DFT results

r²SCAN+U gives CuPdO2 (Pmmm) a ΔE_f of -0.71 eV/atom. r²SCAN+U gives PbCuP2O7 (P21/c) a size of the spin moment per copper atom with spin-orbit interaction included of 0.75 μB. r²SCAN+rVV10 predicts that AsS5Cl (P1) has a calculated band gap of 2.18 eV. r2SCAN predicts that AgMg(SO4)2 (P-1) has a Pugh's ratio B/G of 1.57, a speed of sound (longitudinal) of 4.18 km/s, a speed of sound (transverse waves) of 2.45 km/s, a mean acoustic wave velocity of 2.72 km/s, a Θ_D of 352 K and a minimum phonon thermal conductivity of 0.95 W/mK. r2SCAN gives Fe3Co3Si2 (Pmmm) an absorptive part of the interband relative permittivity at 0.5 eV of 36, an absorptive part of the interband relative permittivity at 0.75 eV of 36, an absorptive part of the interband relative permittivity at 1 eV of 27, an absorptive part of the interband relative permittivity at 1.25 eV of 24, an absorptive part of the interband relative permittivity at 1.5 eV of 21 and an absorptive part of the interband relative permittivity at 2 eV of 25. r2SCAN predicts that Ti2RuGe2 (P4/mbm) has a Ge 4p orbital occupancy per atom of 3.0 and a barycentre of the filled part of the Ge 4p band referenced to the Fermi energy of -3.87 eV. r²SCAN+rVV10 gives C9H5N2NiS2 (C2/c) a mean atomic volume of 12.6 Å³ per atom. r²SCAN+rVV10 predicts that PbIBr (Pnma) has a Pb 6s orbital occupancy per atom of 2.0, an occupied Pb 6s band center relative to the valence band maximum of -6.88 eV, a Pb 6p orbital occupancy per atom of 1.5, an I 5p orbital occupancy per atom of 5.3, an occupied I 5p band center relative to the valence band maximum of -1.19 eV and a Br 4p orbital occupancy per atom of 5.4.